Simulation summary

the reaction Ni(Me-amd)2(g) + 2 Al(CH3)3(g) → Ni(s) + 2 Al(Me-amd)(CH3)2(g) + 1/3 C2H2(g) + 4/3 CH4(g) (Me-amd: N,N'-dimethylacetamidinate) was studied in ωB97M-V with measured sublimation enthalpies (remark: this method missed its lab check), where its ΔH_298K for the reaction equals -4.12 eV.
Within transition-state theory on r2SCAN-D4//PBE0-D3(BJ), the gas-phase reaction GaCl2(StBu) → GaCl2(SH) + Me2C=CH2 (remark: not checked against measurements) is found to have a log10 of the high-pressure-limit rate constant in s⁻¹ at 200 °C of -5.0, a log10 of the high-pressure-limit rate constant in s⁻¹ at 300 °C of -1.6 and a log10 of the high-pressure-limit rate constant in s⁻¹ at 400 °C of 0.8.
Within binary-encounter-Bethe (BEB) theory on Hartree-Fock orbitals with an ωB97M-V threshold, gaseous Si(NEt2)2 (name: bis(diethylamido)silicon) (remark: not checked against measurements) is found to have a total electron-impact ionization cross section at the peak of 28.8 Å² and an electron energy at which the ionization cross section peaks of 74 eV.
The reaction O-H* + Si2Cl6 → O-Si(SiCl3)Cl2* + HCl (first ligand exchange; SiCl3 = trichlorosilyl) on a-SiO2 with 4.1 OH/nm² (lateral cell area of 1.45 nm²) was studied in transition-state theory on HSE06-D3(BJ)//r2SCAN+rVV10 (remark: r2SCAN+rVV10 missed its lab check on barriers; one patch of a glass that a learned potential made), where its log10 of the rate constant in s⁻¹ from the adsorbed state at 300 °C equals 3.4 and its log10 of the rate constant in s⁻¹ from the adsorbed state at 400 °C equals 4.6.
MoO(OH)Cl2* dissociation to MoO(OH)Cl* and Cl* on the Mo/N termination of β-Mo2N(001) was studied in optB88-vdW//rev-vdW-DF2 (remark: the same calculation in rev-vdW-DF2 missed its lab check), where its activation energy from the adsorbed reactant equals 0.54 eV.
Within PBEsol on rescaled r2SCAN geometries, a free-standing 0.83 nm diameter [110] nanowire of Ta [Im-3m] (14 atoms per repeat, 300 K, current along the wire) (remark: not checked against measurements; functionals differ widely on its moments) is found to have a ballistic conductance for a Fermi level shift of -0.2 eV of 5.74 G₀, a ballistic conductance for a Fermi level shift of -0.1 eV of 5.15 G₀, a ballistic conductance for a Fermi level shift of +0.1 eV of 7.06 G₀ and a ballistic conductance for a Fermi level shift of +0.2 eV of 6.51 G₀.
Gd-doped anatase TiO2 with 2 Gd substituting for Ti and 1 oxygen vacancy per 8 formula units (most stable arrangement identified, P1 cell fully relaxed at 0 GPa) was studied in r2SCAN+rVV10 (remark: not checked against measurements; the anatase cell is probably only metastable; the anatase cell is partly reconstructed), where its smallest lattice constant equals 3.552 angstrom, its intermediate lattice parameter equals 3.587 angstrom, its longest unit-cell edge equals 10.758 angstrom, its volume per formula unit equals 33.88 Å^3 and its largest deviation of an atom from its ideal position equals 1.51 angstrom.
O2* → 2 O* on the Si-terminated (112) surface of tetragonal MoSi2 with 7.3 preadsorbed O atoms per nm² (lateral cell area: 1.24 nm²) was studied in r2SCAN+rVV10//rev-vdW-DF2 (remark: the same calculation in rev-vdW-DF2 missed its lab check on clean surfaces' barriers; the surface itself rearranges; the layer rearranges into a lower form than its reference; the layer has a lower arrangement that the search missed; counts from the reactant's rearranged layer; the top may be too high, as its layer is in a higher form than the reactant's; may include a further rebuilding of the surface), where its activation energy of the reverse reaction from the separately adsorbed products equals 6.76 eV.
Li on Ga's site in β-Ga2O3 [C2/m] (charge -2, on the Ga site with 6 O at 1.94 to 2.07 Å, atom: Ga with 6 O at 1.87 to 2.16 Å, 3.0 Å from the defect) was studied in DFT-r2SCAN, where its ground-state partial charge on gallium from Bader analysis equals 1.99 e and its Δq_Bader(Ga) relative to the pristine bulk equals -0.01 e.
the gas-phase reaction V(OiPr)4 → V(OiPr)3 + OiPr was studied in PBE0-D3(BJ), where its initial-state V-O bond length for the ligand that is lost equals 1.785 angstrom, its cumulative Wiberg-Mayer bond order of the leaving ligand to the remaining fragment equals 0.90, its relaxed force constant of the cleaved bond, before cleavage equals 367 N/m, its q_Bader(leaving ligand) in the reactant equals -0.55 e and its electronic dissociation energy to unrelaxed fragments equals 407 kJ mol⁻¹.
Within ωB97X-D3(BJ), gaseous SiF3O⁻ (singlet, anion of: trifluorosiloxy radical) is found to have a R_Si–O of 1.535 angstrom, a distance from the silicon centre to a ligand fluorine atom of 1.627 angstrom, a θ_min(F–Si–F) of 100 degrees, a θ_max(F–Si–F) of 101 degrees and a fluorine–silicon–oxygen angle of 117 degrees.
a lone Cu adatom at an A-type step edge on the Cu(111) surface was studied in transition-state theory on r2SCAN+rVV10 (remark: this method missed its lab check on barriers), where its single-path hop rate of a step-attached adatom along the step foot at 25 °C equals 5.3e+06 s⁻¹, its single-path hop rate of a step-attached adatom along the step foot at 100 °C equals 8e+07 s⁻¹, its single-path hop rate of a step-attached adatom along the step foot at 250 °C equals 1.8e+09 s⁻¹ and its single-path hop rate of a step-attached adatom along the step foot at 400 °C equals 9.9e+09 s⁻¹.
An O atom (bonded to 3 In and 1 Zn; 3.00 Å from the defect) at interstitial H (charge +1; as a hydroxyl; nearest metals Ga at 2.5 Å, In at 2.6 Å, In at 2.6 Å, Zn at 2.8 Å and In at 2.9 Å) in amorphous In-Ga-Zn-O (In:Ga:Zn = 2:1:1) was studied in DFT-r2SCAN (remark: not checked against measurements; a learned potential made the glass; without the cell's charged background, about 0.2 eV higher per unit of positive charge; with the core hole its sign may differ), where its O 1s BE shift (initial state only) vs. mean O BE of the defect-free film equals -0.13 eV and its O 1s binding energy shift without final-state effects, relative to the same atom in the absence of the defect equals 0.04 eV.
Within DFT-HSE06, Ru on Hf's site in monoclinic HfO2 [P21/c] (net spin 2 μB at charge 0 and 1 μB at charge -1) (remark: such values missed their lab check) is found to have a reorganisation energy λ for q = 0, starting at the q = -1 equilibrium geometry of 0.84 eV, a S (q = 0, from the q = -1 geometry) of 15, an effective phonon energy at charge 0, 0/-1 configuration coordinate of 46 meV, a reorganisation energy λ for q = -1, starting at the q = 0 equilibrium geometry of 0.86 eV, a S (q = -1, from the q = 0 geometry) of 16 and an effective phonon energy at charge -1, 0/-1 configuration coordinate of 46 meV.
Within RPBE on r2SCAN geometries, Sb_Zr at the (0001) I2 stacking fault in hexagonal zirconium [P63/mmc, hexagonal] (remark: not checked against measurements) is found to have a segregation energy at the site closest to the fault plane (negative = bound) of -0.385 eV.
Within r2SCAN on r2SCAN+rVV10 geometries, intact adsorbed Zr(NEtMe)4 on clean (100) surface of MgO (at a coverage of 0.71/nm²) is found to have an adsorbate-induced vacuum level shift relative to the adsorbate-free surface of -0.09 eV.
Sr-Sn co-doped wurtzite AlN with 8.33% Sr and 8.33% Sn on the cation sites (zero stress, one Al40Sr4Sn4N48 special quasirandom structure (SQS)) was studied in r2SCAN+rVV10, where its √(C_33^D/ρ) equals 9.23 km s⁻¹.
A Zn atom (bonded to 3 O; to 4 O without the defect; 1.80 Å from the defect) at an O vacancy (charge 0; the missing O was bonded to 2 Ga and 1 Zn; nearest metals Ga at 1.6 Å, Ga at 1.7 Å, Zn at 1.8 Å, Ga at 3.7 Å and Zn at 3.9 Å) in amorphous In-Ga-Zn-O (In:Ga:Zn = 1:3:2) was studied in HSE06 on r2SCAN geometries (remark: such values missed their lab check; a learned potential made the glass), where its ⁶⁷Zn quadrupole coupling constant (C_Q) equals 9.5 MHz.
a ligand-transfer intermediate in the gas-phase reaction TaI5 + AlH(CH3)2 → TaHI4 + Al(CH3)2I (singlet, with both the reactant and the product bonds) was studied in ωB97X-D3(BJ), where its r(Al–I) for the bond made in the reaction equals 2.61 angstrom and its Mayer bond order of the Al–I bond formed in the reaction equals 0.60.
The reaction O-H* + Hf(OiPr)4 → O-Hf(OiPr)3* + iPrOH (Hf(OiPr)4 = tetraisopropoxohafnium) on amorphous WO3, OH coverage 4.1 nm⁻² (native WOx model) (1.46 nm² surface unit cell, gas-phase pressure of 10 Pa) was studied in transition-state theory on HSE06-D3(BJ)//r2SCAN+rVV10 (remark: not checked against measurements; an upper limit; one patch of a glass that a learned potential made; other bonds change too), where its Arrhenius-form activation energy for release of the gaseous product from the surface at 250 °C equals 1.13 eV and its lg(k_des/s⁻¹) for gaseous product desorption, T = 250 °C equals 7.6.
Within rev-vdW-DF2, the reaction SiICH3* → CH3* + SiI* on Si-terminated TaSi2(10-12) (remark: the surface itself rearranges) is found to have a breaking C-Si bond distance at the TS of 2.54 angstrom, a ν‡ (magnitude of the imaginary frequency, fixed slab) of 135 cm⁻¹, a net adsorbate charge at the transition state from Bader analysis of -0.62 e and a zero-point vibrational energy correction to the forward reaction barrier of -0.05 eV.
Within ωB97X-D3(BJ), gaseous SnBr3I⁻ (doublet, anion of: tribromoiodotin) is found to have a highest bromine atomic spin population (Hirshfeld) of 0.21 and a Hirshfeld spin population ρ_spin(I) of 0.32.
Within transition-state theory on r2SCAN+rVV10, the reaction O-H* + Ru(EtCp)2 → O-Ru(EtCp)* + EtCpH (Ru(EtCp)2 = bis(ethylcyclopentadienyl)ruthenium) on wurtzite CoO(0001) with 5.7 bridging OH per nm² (a model of cobalt's native oxide) (1.40 nm² cell, gas at 10 Pa) (remark: this method missed its lab check on sticking probabilities) is found to have a log10 of the prefactor of the reaction from the adsorbed state in s⁻¹ at 250 °C of 12.6 and a log10(k/s⁻¹) from the adsorbed state at 250 °C of -4.0.
Within RPBE + a Boltzmann size-effect model, hexagonal Ni3Sn (single-crystalline, specularity parameter p = 0, average over crystal orientations) (remark: not checked against measurements; its bulk resistivity comes from a calculation that missed its lab check) is found to have a ρ_film (5 nm, 295 K) of 32.8 μΩ cm, a ρ_film (10 nm, 295 K) of 24.6 μΩ cm, a ρ_film (20 nm, 295 K) of 20.1 μΩ cm and a ρ_film (50 nm, 295 K) of 17.4 μΩ cm.
the Cu_n cluster (n = 3) on Si(100)-(2×1) precovered with one NH2 + H pair per dimer, all NH2 on a single side of the dimer row (no reaction with the surface) was studied in DFT-PBEsol (remark: the same calculation in r2SCAN+rVV10 missed its lab check; may include a change of the surface itself; an atom lies within the surface; rests on an intact structure that is metastable against reacting with the surface; the flat form may be barely stable, or a saddle), where its energy of the heaped or upright form less the flat-lying form equals 0.20 eV.
Within r2SCAN+rVV10, wurtzite AlN co-doped with Ca on 8.33% of cation sites and O on 8.33% of anion sites (0 GPa, Al44Ca4N44O4 quasirandom supercell, single configuration, one polar domain) (remark: this method missed its lab check) is found to have a piezoelectric coefficient d33 of 7.2 pm/V, a piezoelectric coefficient d31 of -2.9 pm/V, a piezoelectric coefficient d15 of -3.2 pm/V and a clamped-film piezoelectric coefficient d33,f along c of 5.20 pm/V.
H on O's site in alpha-Al2O3 [R-3c] was studied in DD-RSH-CAM (remark: the carriers may be the host's own; a charge may not be stable; this method missed its lab check on levels), where its zero-phonon line energy E_ZPL for capture of a hole by the defect with charge 0 equals 8.35 eV, its lattice reorganization energy λ (h⁺ capture, initial q = 0) equals 2.06 eV, its average vibrational quantum for hole capture by a center of charge 0 equals 114 meV, its lower limit on the Huang–Rhys factor for hole capture by a center of charge 0 equals 18.0, its classical activation energy for non-radiative capture of a hole by the defect with charge 0 equals 4.80 eV and its PL band maximum ħω_max for radiative capture of a VBM hole in charge state 0 equals 6.29 eV.
Within r2SCAN+rVV10//rev-vdW-DF2, CHCCH adsorbed on Ni/Si-terminated NiSi(111) precovered with 10.4 Si per nm² (1.16 nm² cell) (remark: the same calculation in rev-vdW-DF2 missed its lab check on clean surfaces; the surface itself rearranges) is found to have a formation energy referenced to gas-phase CH4 and H2 of 3.69 eV and a ΔΔE_ads vs. clean surface (positive = weaker binding) of 0.25 eV.
An O atom (bonded to 1 In and 2 Ga; 3.94 Å from the defect) at an O vacancy (charge 0; the missing O was bonded to 2 In and 2 Ga; nearest metals In at 2.1 Å, In at 2.1 Å, Ga at 2.1 Å, Ga at 2.4 Å and In at 3.5 Å) in amorphous In-Ga-Zn-O (In:Ga:Zn = 3:2:1) was studied in DFT-r2SCAN (remark: not checked against measurements; a learned potential made the glass; with the core hole its sign may differ), where its O 1s BE shift (initial state only) vs. mean O BE of the defect-free film equals -0.02 eV and its O 1s binding energy shift without final-state effects, relative to the same atom in the absence of the defect equals 0.13 eV.
polar orthorhombic (Pca21) HfO2 with Lu on 12.5% of the cation sites and Ta on 12.5% of the cation sites (stress-free, one SQS (Hf24Lu4Ta4O64), homogeneous switching, polar layers become spacers and spacers become polar) was studied in DFT (LDA) (remark: not checked against measurements; another path to the same state is lower), where its energy barrier for polarization reversal equals 117.2 meV per formula unit.
Within HSE06 on r2SCAN geometries, interstitial Cu in amorphous Si3N4 (q = +2, midgap Fermi level, mean over the most stable site in each supercell) (remark: not checked against measurements; a learned potential made the glass; an electronic state is unsure; the guest binds to a flaw of the glass in some cells) is found to have a solution energy with a gas-phase Cu atom as reference of -0.46 eV.
XeF2 on bare tetragonal rutile SnO2(110) (coverage 0.78 per nm², reacted: split into XeF (on O) and F (on Sn), 1 Xe-F bond opened) was studied in HSE06-D3//r2SCAN+rVV10 (remark: not checked against measurements; depends on the slab's thickness; other products may be lower), where its reactive adsorption energy E_ads vs. gas-phase adsorbate (more negative = stronger binding) equals -2.22 eV.